DFT results

Crystal & Case & Theory & Remark & Reaction energy ΔE for V_O (charge 0) + ½Cl$_2$ → filled site (charge +1) with E$_F$ at the conduction band minimum (negative if favourable) [eV] & Reaction energy ΔE for V_O (charge +2) + ½Cl$_2$ → filled site (charge +1) with E$_F$ at the conduction band minimum (negative if favourable) [eV] \\
\hline
Cl on O's site in amorphous InGaZnO4 (cooled at 270 K/ps) & at an O site originally bonded to Ga at 1.82 Å, In at 2.14 Å, In at 2.32 Å & r2SCAN meta-GGA & a learned potential made the glass; not checked against measurements; one site in one model; includes a lasting rearrangement of the glass & -2.02 & -1.58 \\